First-principles data

Compound & Space group & System & Theory & Remark & Result \\
\hline
Sc$_{2}$YAl$_{3}$N$_{6}$ & P3m1, #156 & - & DFT (PBEsol) & - & calculated smallest direct gap 1.298 eV \\
Ta2TiWC2 & P3m1 & - & MS-B86bl & - & density of states within about 0.2 eV of the Fermi level 0.211 states/eV per atom \\
HfTaIn4 & P4/mmm & -2% biaxial strain in the (001) plane & HISS+SOC & - & density of states within about 0.2 eV of the Fermi level 0.314 states/eV per atom; energy relative to the unstrained cell 12.05 meV/atom; mean in-plane stress, positive in tension -4.657 GPa \\
Rb$_{6}$Au$_{4}$BrCl & I4/mmm, #139 & lattice fixed to that of Cs$_{6}$Au$_{4}$BrCl & DFT (PBEsol) & without LO-TO splitting & highest zone-center phonon frequency 96 cm-1 \\